Calculated properties

PET-OMat-S (machine-learned potential) predicts that InGa3As2Sb2 (Cm) has an energy of formation of -0.20 eV per atom. PBEsol predicts that Pd₂AuCu₄ (Cmcm, orthorhombic) (remark: doubtful: it relaxed to a cell whose proportions differ from the given one's by over 8%) has an energy of formation of -0.09 eV per atom. SCAN+rVV10 predicts that PbZn₂CdSSe₃ (Pmm2, orthorhombic) has an energy of formation of -0.59 eV per atom. GAM gives YbHg₂ (P6/mmm, hexagonal) (remark: doubtful: it includes the strain energy of another functional's geometry) an energy of formation of -0.03 eV per atom. PBEsol predicts that Zr₄Pd₂BiSb₅ (I4̄2m, tetragonal) has an energy of formation of -0.59 eV per atom. PBEsol predicts that Cu₂Ge (P4/nmm, tetragonal) has an energy of formation of 0.02 eV per atom. r2SCAN predicts that RuCo₄Cu₄ (I4/mmm, tetragonal) has an energy of formation of 0.17 eV per atom. r2SCAN gives Li₃PO₄ (I4̄2m, tetragonal) an energy of formation of -2.63 eV per atom. In the lab, Li3PO4 (phase not stated) shows a formation enthalpy of -2095.8 kJ/mol (298.15 K). PET-OMat-S (machine-learned potential) predicts that Y4Co3NiSn2 (Cm) has an energy of formation of -0.47 eV per atom. MS1 gives YScSi (I4/mmm, tetragonal) (remark: doubtful: it includes the strain energy of another functional's geometry) an energy of formation of -0.65 eV per atom. r2SCAN predicts that TaVWSi₆ (Fmm2, orthorhombic) has an energy of formation of -0.35 eV per atom. PBEsol gives Ba₂Ca₂P₂O (I4/mmm, tetragonal) an energy of formation of -1.72 eV per atom. r2SCAN predicts that TiMo₅PtAl (Pmm2, orthorhombic) has an energy of formation of -0.26 eV per atom. HSE06 gives CaYIr (F4̄3m, cubic) (remark: doubtful: it includes the strain energy of another functional's geometry) an energy of formation of -0.52 eV per atom. PET-MAD-S 1.6 (machine-learned potential) predicts that Ti₄Ru₅Al (P4/mmm, tetragonal) has an energy of formation of -0.85 eV per atom. optPBE-vdW gives RhNi2Te6 (P-31m) (remark: doubtful: it includes the strain energy of another functional's geometry) an energy of formation of -0.25 eV per atom. LDA predicts that an ultrathin sheet of Hf₂PtSe₃Te₃ (Cm, monoclinic) (layer number N = 1) (remark: doubtful: it includes the strain energy of another functional's geometry) has an energy of formation of -0.72 eV per atom. r²SCAN+SOC predicts that Hf₂NbAl (Cmcm, orthorhombic) (remark: doubtful: it includes the strain energy of another functional's geometry) has an energy of formation of -0.25 eV per atom. HSE06 predicts that PtNi₃Ge₂ (P4mm, tetragonal) has an energy of formation of -0.40 eV per atom. LAK gives Cu₂Al₂SeTe₃ (C2, monoclinic) (remark: doubtful: it includes the strain energy of another functional's geometry) an energy of formation of -0.48 eV per atom. PBEsol predicts that In₂BiO₅ (C2/c, monoclinic) has an energy of formation of -1.34 eV per atom. PBEsol predicts that Ag₂Hg₄InGaSe₈ (Pm, monoclinic) has an energy of formation of -0.29 eV per atom. PET-MAD-S 1.6 (machine-learned potential) predicts that InGa₄AlAs₅N (P3, trigonal) has an energy of formation of -0.39 eV per atom. LDA gives Al5Ga3P2Sb6 (Pm) (remark: doubtful: it includes the strain energy of another functional's geometry) an energy of formation of -0.17 eV per atom.